Si vacancy near the interface of HfO2/SiO2 on Si0.75Ge0.25(001) strained to Si, 1.7 Å into the Si0.75Ge0.25 from interface 1, the upper (001) face of Si0.75Ge0.25 against SiO2, at a site bonded to 1 Ge + 3 Si by HSE06 hybrid DFT (remark: one site in one model; one charge is only metastable; a nearby site is lower; a lower state of another sort isn't counted; includes a wider rearrangement of the stack; not converged with the cell's size; an unsure charge correction; this method missed its lab check) => Fermi level position above the Si₀.₇₅Ge₀.₂₅ VBM where the stable charge state changes between -2 and -4 -0.46 eV, trap level (-2/-4) below EC of Si₀.₇₅Ge₀.₂₅ 1.37 eV, trap energy ET − EV for the -2/-4 transition, with respect to the a-SiO₂ valence band 3.76 eV, (-2/-4) charge transition level below the CBM of amorphous SiO₂ 3.71 eV, trap energy ET − EV for the -2/-4 transition, with respect to the a-HfO₂ valence band 3.00 eV, (-2/-4) charge transition level below the CBM of amorphous HfO₂ 2.55 eV
SiO₂/Si₀.₇₅Ge₀.₂₅(001) strained to Si, Si dangling bond (backed by two Si and one Ge, a model of the Pb1 centre) near the interface, 1.0 Å into the Si0.75Ge0.25 from interface 1 by HSE06 hybrid DFT (remark: one site in one model; one charge is only metastable; this method failed its lab check on Si and SiC) => Fermi level position above the Si₀.₇₅Ge₀.₂₅ VBM where the stable charge state changes between +1 and 0 -0.12 eV
a Ge vacancy near the interface of pseudomorphic Si0.75Ge0.25 on Si(001), 3.4 Å into the Si0.75Ge0.25 from interface 1, at a site bonded to 2 Ge + 2 Si by HISS (remark: one site in one model; includes a wider rearrangement of the stack; the same calculation in HSE06 missed its lab check) => Fermi level position above the Si₀.₇₅Ge₀.₂₅ VBM where the stable charge state changes between 0 and -1 0.66 eV, Fermi level position above the Si₀.₇₅Ge₀.₂₅ VBM where the stable charge state changes between -1 and -2 0.95 eV